Calculated properties

- Co5Pt4 (space group I4/mmm): r²SCAN shear modulus μ 78.5 GPa, E 211 GPa, Poisson's ratio 0.35, mass density 15.1 g/cm^3, bulk modulus −V(∂P/∂V) 229 GPa, universal anisotropic index 1.9
- rhombohedral Cs2HoNp3O12 (space group R-3m): HSE06 (remark: 4f levels left out) computed Eg (one spin channel) 3.44 eV
- orthorhombic Rb2CdBr3Cl (space group Immm): HSE06 computed VBM–CBM gap 3.81 eV
- Li13In3 (space group Fd-3m): r²SCAN (remark: metallic, and in good metals electrons carry most of the heat) B/G 1.23, longitudinal sound velocity 4.40 km/s, shear sound velocity 2.75 km/s, mean sound speed 3.03 km/s, characteristic Debye temperature Θ 342 K, minimum lattice thermal conductivity 0.79 W/(m·K)